r2SCAN ΔSCF run on MgO (Fm-3m), B on Mg's site, charge +1, atom: Mg with 6 O at 2.00 to 2.17 Å and 1 B at 2.44 Å, 2.4 Å from the defect (remark: such values missed their lab check, which had only other elements; the frozen core may make Mg's shifts 10 to 20% too large) finished: EB(Mg 2p) − EB(Mg 2p, perfect crystal) = 0.78 eV, Mg 2p BE shift due to initial-state effects, relative to the perfect lattice = 0.80 eV, final-state contribution to the Mg 2p core-level shift relative to the perfect crystal = -0.02 eV
PBEsol ΔSCF on r2SCAN geometries run on anatase TiO2 (I41/amd), F on O's site next to Mg on Ti's site, charge -1, atom: Mg with 5 O at 1.99 to 2.10 Å and 1 F at 2.09 Å, part of the defect (remark: such values missed their lab check, which had only other elements; the frozen core may make Mg's shifts 10 to 20% too large) finished: Mg 2p core-level binding energy shift relative to substitutional Mg on the Ti site in charge state -2 = 0.35 eV
HSE06 ΔSCF on r2SCAN geometries run on alpha-quartz silica, Mg_Si–V_O complex, charge 0, atom: Mg with 3 O at 1.82 to 1.84 Å, part of the defect (remark: such values missed their lab check, which had only other elements; an unsure alignment; the frozen core may make Mg's shifts 10 to 20% too large) finished: Mg 2p core-level binding energy shift relative to substitutional Mg on the Si site in charge state -2 = 2.95 eV
PBEsol ΔSCF on r2SCAN geometries run on monoclinic HfO2 (P21/c), Mg on Hf's site next to interstitial H, charge -1, atom: Mg with 7 O at 2.07 to 2.50 Å and 1 H at 2.09 Å, part of the defect (remark: such values missed their lab check, which had only other elements; the frozen core may make Mg's shifts 10 to 20% too large; less sure, as charge may have moved towards the hole) finished: Mg 2p core-level binding energy shift relative to substitutional Mg on the Hf site in charge state -2 = 0.37 eV
HSE06 ΔSCF on r2SCAN geometries run on IGZO (InGaZnO4) (P2/m, No. 10), Mg_Zn–F_i complex, Ga and Zn ordered in rows, charge -1, atom: Mg with 1 F at 1.91 Å and 5 O at 2.01 to 2.21 Å, part of the defect (remark: such values missed their lab check, which had only other elements; the frozen core may make Mg's shifts 10 to 20% too large) finished: Mg 2p core-level binding energy shift relative to substitutional Mg on the Zn site in charge state 0 = -0.41 eV
HSE06 ΔSCF on r2SCAN geometries run on HZO (HfZrO4) (Pc, No. 7), F_O–Mg_Hf complex, polar orthorhombic phase, Hf and Zr in alternate (001) planes, charge -1, on the O site with 2 Hf at 2.04 to 2.13 Å and 1 Zr at 2.17 Å, atom: Mg with 1 F at 2.09 Å and 6 O at 2.10 to 2.50 Å, part of the defect (remark: such values missed their lab check, which had only other elements; the frozen core may make Mg's shifts 10 to 20% too large) finished: Mg 2p core-level binding energy shift relative to substitutional Mg on the Hf site in charge state -2 = 0.39 eV
HSE06 ΔSCF on r2SCAN geometries run on cubic diamond (carbon), Mg_C–C_i complex, charge -2, atom: Mg with 11 C at 1.89 to 2.59 Å, part of the defect (remark: such values missed their lab check, which had only other elements; the frozen core may make Mg's shifts 10 to 20% too large) finished: Mg 2p core-level binding energy shift relative to substitutional Mg on the C site in charge state -2 = 2.24 eV
PBEsol ΔSCF on r2SCAN geometries run on monoclinic zirconia (P21/c, No. 14), Mg_Zr–H_i complex, charge -1, atom: Mg with 7 O at 2.07 to 2.54 Å and 1 H at 2.11 Å, part of the defect (remark: such values missed their lab check, which had only other elements; the frozen core may make Mg's shifts 10 to 20% too large) finished: Mg 2p core-level binding energy shift relative to substitutional Mg on the Zr site in charge state -2 = 0.27 eV